{"formula": "Zn interstitial in a-ZrSiO4", "case": "charge state +2, averaged over the lowest-energy site in each cell", "xc": "DFT (r2SCAN)", "remark": "this method missed its lab check; a learned potential made the glass", "separation of the zinc atom from its closest neighbor [Å]": 1.87}
{"formula": "Nb (columbium)", "sg": "No. 229", "case": "Zn_Nb at the 71° mixed 1/2⟨111⟩ dislocation, b = 1/2⟨111⟩, ξ ∥ ⟨111⟩, (110) glide plane, defect repeated periodically every 8.5 Å along the line", "xc": "DFT-PBEsol", "bulk value of the shortest Zn bond length [Å]": 2.82, "q_Löwdin(Zn), bulk [e]": 1.06}